First-principles data

| Formula | System | Theory | Remark | Vertical IP [eV] | Adiabatic ionization energy (AIE) [eV] | Vertical EA [eV] | AEA [eV] | Vertical detachment energy of the anion [eV] |
|---|---|---|---|---|---|---|---|---|
| gaseous Nb(OEt)2 | name: diethoxoniobium | PBE0-D3(BJ)//ωB97X-D3(BJ) | not checked against measurements | 6.72 | 6.52 | 0.26 | 0.31 | 0.31 |